First-principles data

tantalum selenide (Ta₂Se₃) (space group P2₁/m, #11), (110)-oriented surface, film 11.9 angstroms in thickness by hybrid DFT (HSE06) → computed band gap 0.2 eV
intermetallic Pd₁₁Au₄In₉ (space group Cmmm, #65), neutral Au interstitial (Auᵢ), 48-atom host supercell, chemical potentials taken from the elemental phases by hybrid DFT (HSE06) (remark: doubtful: it includes the strain energy of another functional's geometry) → defect formation enthalpy ΔHf 1.8 eV
VPt8 (space group I4/mmm) by DFT (r2SCAN) → ΔHf -0.3 eV atom⁻¹
TiAl3-type TaPd₃, Cd incorporated on the Pd sublattice (Cd_Pd) (site 2 of 2), 1/27 substitution by PET-OMAD-S (machine-learned potential) → substitution energy 1.3 eV